Simulation summary

Q: What does transition-state theory on rev-vdW-DF2//r2SCAN+rVV10 give for the reaction [C6H5N]H* + Hf(NMe2)4 → [C6H5N]Hf(NMe2)3* + HNMe2 (Hf(NMe2)4 = tetrakis(dimethylamido)hafnium) at a full inhibitor layer of aniline (bound by aniline + OH* → C6H6N* + H2O; 3.3 per nm²), less one molecule per cell, on (0001)-oriented hexagonal La2O3 with a hydroxyl-terminated surface carrying 10.0 OH sites per nm² (surface cell area 1.20 nm², p = 10 Pa) (remark: not checked against measurements; the slab has a lower form; the surface has many forms, and lower ones may exist; with estimated vibrations)?
A: The log10 of the net rate per site in s⁻¹, ignoring competing reactions (150 °C) is -10.0, the log10 of the net rate per site in s⁻¹, ignoring competing reactions (250 °C) is -9.4 and the log10 of the net rate per site in s⁻¹, ignoring competing reactions (350 °C) is -9.0.

Q: What does transition-state theory on HSE06-D3(BJ)//r2SCAN+rVV10 give for the reaction [C6H6N]* + Ru(EtCp)2 → EtCp* + [C6H6N]Ru(EtCp) (Ru(EtCp)2 = bis(ethylcyclopentadienyl)ruthenium) at a full inhibitor layer of aniline (bound by aniline + OH* → C6H6N* + H2O; 2.7 per nm²) on amorphous MoO3 with 4.1 OH per nm² (a model of molybdenum's native oxide) (1.46 nm² cell, gas at 10 Pa) (remark: not checked against measurements; a structure isn't fully relaxed; from a constrained structure, not a true saddle; one patch of a glass that a learned potential made; with estimated vibrations)?
A: The log10 of the rate constant of the reaction from the adsorbed state in s⁻¹ (250 °C) is -7.6.

Q: What does transition-state theory on rev-vdW-DF2//r2SCAN+rVV10 give for the reaction WF6 → WF5* + F* at a full inhibitor layer of acetylacetone (enol) (bound by Hacac → C5H7O2* + ½ H2; 2.7 per nm²) on pristine W(110) (surface cell area 1.48 nm², p = 10 Pa) (remark: not checked against measurements; the adsorbed precursor is ionized, so this holds only at about one per cell; the inhibitors move aside, over an unknown barrier; the top may be a constrained point on the way into the layer; with estimated vibrations)?
A: The log10 of the rate constant of the reaction from the adsorbed state in s⁻¹ (400 °C) is -1.5.

Q: What does rev-vdW-DF2//r2SCAN+rVV10 give for the reaction Ru(PhEt)(Et-chd·H)* + H2 → Ru(Et-chd·H)(H2)* + PhEt (with further changes of bonds) on β-Si3N4(0001) with 6.0 OH and 6.0 NH per nm², carrying the product of O-H* + Ru(PhEt)(Et-chd) → O-Ru(PhEt)(Et-chd·H)* (1.50 nm² supercell) (remark: not checked against measurements; a lower path may exist; from a constrained structure, not a true saddle; the ligand could probably leave far faster unaided; the slab has a lower form)?
A: The activation barrier (from the adsorbed state) is 1.05 eV and the transition-state energy (relative to the separated reactants) is 0.96 eV.